First-principles data

- Si(111):H (1 H per top Si), etch step H2O2(g) → H2O (near the surface, with no covalent bond to it) + O (on a further Si and a further H), with the surface's Si-H parted (the first reaction of H2O2 near the Si-Si back bond of (*Si)Si(OH)3; once the site has reacted with 2 H2O), simulation box with 1.15 nm² in-plane area: r2SCAN+rVV10 TS bond distance of the O–O bond cleaved in the reaction 1.78 Å, lower bound on the imaginary frequency of the transition state 752 1/cm